[r²SCAN] VCo₄Ga₃ [I4/mmm], (1 1 4) face: surface energy γ = 1.96 J m-2
[r²SCAN] BaIrIn₆ [Immm], (1 2 1) face: surface energy γ = 0.71 J m-2
[r²SCAN+rVV10] InNb3O9 [Pc], (001) surface (remark: may be polar): surface energy γ = 1.27 J m-2
[r²SCAN+rVV10] TlPO4 [Cmcm], (011) surface: surface energy γ = 0.87 J m-2
[r²SCAN] Y₂MnFeO₆ [P2₁/c], (1 1 -3) face: surface energy γ = 1.26 J m-2
[r²SCAN] SiP₂O₇ [P6₃/m], (11-20) face: surface energy γ = 1.00 J m-2
[r²SCAN] NbO₂F [Cc], (0 1 0) face: surface energy γ = 0.42 J m-2
[r²SCAN+rVV10] BeSnSb₂ [I-42d], (1 1 4) face: surface energy γ = 0.81 J m-2
[r²SCAN] ZnZrNb₂O₈ [P2], (1 0 1) face: surface energy γ = 1.29 J m-2
[r²SCAN] LaMn₂Ni₃ [P6/mmm], (21-30) face: surface energy γ = 1.61 J m-2
[r²SCAN+rVV10] Li₂HgBi [Fm-3m], (3 3 1) face: surface energy γ = 0.59 J m-2
[r²SCAN] monoclinic Eu₂SiO₄, (1 0 -2) face: surface energy γ = 0.84 J m-2
[r²SCAN] BeSiAsP [I2₁2₁2₁], (0 1 2) face: surface energy γ = 1.13 J m-2
[r²SCAN] Y2Ir3Si [R-3m], (11-26) surface: surface energy γ = 1.80 J m-2
[r²SCAN] Ca3Sn2O7 [Cmc21], (100) surface: surface energy γ = 0.96 J m-2
[r²SCAN] NaInSn₂ [P2₁2₁2₁], (0 0 1) face: surface energy γ = 0.42 J m-2